Computed values

crystal	symmetry	system	theory	remark	result
gas-phase reaction SiH3N(CH3)2 → HN(CH3)2 + SiH2	-	-	r2SCAN+rVV10//PBE0-D3(BJ)	not checked against measurements	reaction enthalpy at 298 K 292.8 kJ/mol
Si(100)-(2×1):H,NH2 (one of each per dimer, NH2 at the same end of every dimer in a row)	-	band of the bend of SiH bonded to three Si (2 modes per cell) at the reacting site before the step N-H* + SiMe3(NMe2) → N-SiMe3* + HNMe2, 1.2 nm² cell	r2SCAN+rVV10	-	harmonic wavenumber of the band's lowest mode 608 cm-1; harmonic wavenumber of the band's highest mode 624 cm-1
a-Ga2O3	-	O atom (bonded to 3 Ga at 1.90 to 2.13 Å), defect-free, quenched sample 4	LAK on r2SCAN geometries	such values missed their lab check; a learned potential made the glass	quadrupole coupling C_Q of ¹⁷O 4.95 MHz
Mo(110) slab with a p(2×1) array of O adatoms in threefold-coordinated hollows (½ monolayer)	-	C atom (bonded to 3 F and C; one of 2 alike) of intact adsorbed hexafluoroacetylacetone (enol), coverage 0.89 per nm²	r2SCAN ΔSCF on r2SCAN+rVV10 geometries	not checked against measurements; at best metastable, as a reacted form is lower	core-level C 1s binding-energy shift (relative to C bonded to 3 F and C in gaseous Hhfac, 1.34, 1.34, 1.34 and 1.52 Å from its heavy neighbours, after adding the adsorbate-free surface's work function) -2.33 eV; initial-state part of the C 1s shift (relative to C bonded to 3 F and C in gaseous Hhfac, 1.34, 1.34, 1.34 and 1.52 Å from its heavy neighbours, after adding the adsorbate-free surface's work function) -0.19 eV; final-state (screening) part of the C 1s shift (relative to C bonded to 3 F and C in gaseous Hhfac, 1.34, 1.34, 1.34 and 1.52 Å from its heavy neighbours, after adding the adsorbate-free surface's work function) -2.14 eV
InGaZnO4 in a low-density amorphous state at 5.53 g/cm³	-	O atom (neighbours Zn at 2.00 Å (which has 4 O), Zn at 2.06 Å (5 O), Zn at 2.12 Å (4 O), In at 2.17 Å (6 O); 3.56 Å from the defect) at an O vacancy holding one H (charge 0; as H on metal; the missing O was bonded to 1 In, 1 Ga and 2 Zn; nearest metals Ga at 1.9 Å, Zn at 2.0 Å, In at 2.2 Å, Zn at 2.7 Å and Ga at 3.5 Å)	LAK on r2SCAN geometries	not checked against measurements; a learned potential made the glass; it may ionize in a larger cell; this form is never the stable one in HSE06	isotropic ¹⁷O hyperfine coupling -99.0 MHz; principal ¹⁷O hyperfine value (smallest in size) -89.0 MHz; principal ¹⁷O hyperfine value (middle in size) -90.0 MHz; principal ¹⁷O hyperfine value (largest in size) -118 MHz
quartz (SiO2)	P3_221	Cr_Si, in the growth that favours it most, with chemical potentials relative to the elements of -4.49 eV for Cr and -6.86 eV for Si	r2SCAN with HSE06 band edges	an unsure finite-size correction; not checked against measurements	formation energy with Fermi level at valence band top (charge +2) -1.34 eV; formation energy with Fermi level at valence band top (charge -2) 14.02 eV
otherwise clean Si(001)-2×1, with one Ge atom in the nearest like top site that isn't bonded to the site	-	reaction SiH2Cl* → SiH2* + Cl* (decomposition of an adsorbed fragment; the group's Cl moves to a surface Si atom that is three or more bonds from its site, and its Si atom bonds to a surface Si atom that is two bonds from its site) at the two atoms of one dimer (Si-SiH2Cl and Si-Cl), 2.36 nm² cell	r2SCAN+rVV10	-	Cl-Si distance at the transition state (a bond that the reaction forms) 2.32 Å; Si-Si distance at the transition state (a bond that the reaction forms) 3.10 Å; Si-Cl distance at the transition state (a bond that the reaction breaks) 2.51 Å; lower bound on the transition state's imaginary frequency 181 cm-1
bulk solid phase of HfF4	C2/c	etch reaction HfF4(s) + 4 Hacac(g) → Hf(acac)4(g) + 4 HF(g)	r2SCAN+rVV10	-	overall reaction energy per atom removed 2.68 eV